DFT results

compound & system & functional & nearest-neighbor S-Mo distance (shortest) [Å] & QTAIM (Bader) atomic charge of the S solute [e] & volume of the Voronoi polyhedron around the S solute [Å³] \\
\hline
S interstitial at the asymmetric Σ75 (3 4̄ 0)/(2 1̄1 10) grain boundary in bcc Mo (52.2°) & ML-potential energy ranking 3 of 93 (1 = lowest energy), solute loading 0.67 atoms per nm² & DFT (r2SCAN) & 2.29 & -1.30 & 12.9 \\